First-principles data

Task: estimate the DFT (PBEsol) result for Ba2SrTi3O9 (P4mm) (+1.6% biaxial strain in the (001) plane).
Answer: lattice constant a 4.000 Å, lattice constant c 11.78 Å, density 5.725 g/cm³, mean distance to the nearest neighbour 2.108 Å, shortest distance from O to its first shell of neighbours 1.851 Å and longest distance from O to its first shell of neighbours 2.002 Å